Computed values

Task: estimate the strained cells' levels (r2SCAN, without spin-orbit coupling) result for Zn2InGaO5 in P63/mmc.
Answer: deformation potential Ξ of the conduction band 5.4 eV

Task: estimate the strained cells' levels (r2SCAN, without spin-orbit coupling) result for stannite-type silver zinc tin sulfide.
Answer: deformation potential Ξ of the conduction band 4.5 eV

Task: estimate the strained cells' levels (r2SCAN, without spin-orbit coupling) result for Mg5CdO6 in C2/m.
Answer: deformation potential Ξ of the conduction band 6.1 eV

Q: What does strained cells' levels (r2SCAN, without spin-orbit coupling) give for La6UO12 in R-3?
A: The deformation potential Ξ of the conduction band is 1.6 eV.

Q: What does strained cells' levels (r2SCAN, without spin-orbit coupling) give for AgGaSeS in Cc?
A: The deformation potential Ξ of the conduction band is 5.8 eV.

Q: What does strained cells' levels (r2SCAN, without spin-orbit coupling) give for Bi3SbSe6 in P21/m?
A: The deformation potential Ξ of the conduction band is 3.7 eV.

Task: estimate the strained cells' levels (r2SCAN, without spin-orbit coupling) result for Na2UTeO7 in Imma (temperature: 900, bands: hse06, carriers: electrons, doping: 19).
Answer: deformation potential Ξ of the conduction band 1.3 eV

Q: What does strained cells' levels (r2SCAN, without spin-orbit coupling) give for Ag2MgGeS4 in I-4?
A: The deformation potential Ξ of the conduction band is 4.4 eV.

Task: estimate the strained cells' levels (r2SCAN, without spin-orbit coupling) result for MgSnP2 in I-42d.
Answer: deformation potential Ξ of the conduction band 4.0 eV

Q: What does strained cells' levels (r2SCAN, without spin-orbit coupling) give for Na2MgSiO4 in Pc?
A: The deformation potential Ξ of the conduction band is 3.1 eV.

Task: estimate the strained cells' levels (r2SCAN, without spin-orbit coupling) result for chalcopyrite magnesium germanium arsenide (temperature: 900, bands: hse06, carriers: electrons, doping: 19).
Answer: deformation potential Ξ of the conduction band 5.7 eV

Q: What does strained cells' levels (r2SCAN, without spin-orbit coupling) give for Cu2Ga2Te3Se in C2?
A: The deformation potential Ξ of the conduction band is 6.7 eV.

Q: What does strained cells' levels (r2SCAN, without spin-orbit coupling) give for Mg3Se2S in Cc?
A: The deformation potential Ξ of the conduction band is 3.0 eV.

Q: What does strained cells' levels (r2SCAN, without spin-orbit coupling) give for SrLa2O4 in Fd-3m?
A: The deformation potential Ξ of the conduction band is 2.3 eV.

Q: What does strained cells' levels (r2SCAN, without spin-orbit coupling) give for Ba4In2Te2Se5 in P4/mbm?
A: The deformation potential Ξ of the conduction band is 1.2 eV.

Task: estimate the strained cells' levels (r2SCAN, without spin-orbit coupling) result for BaGa2SiSe6 in P1.
Answer: deformation potential Ξ of the conduction band 2.3 eV